tetragonal indium monoxide [I4/mmm, no. 139] was studied in r2SCAN, where its bulk modulus equals 96 GPa.
The (010) surface of LiGa2 [Cmmm] was studied in r2SCAN, where its surface energy equals 0.59 J m⁻².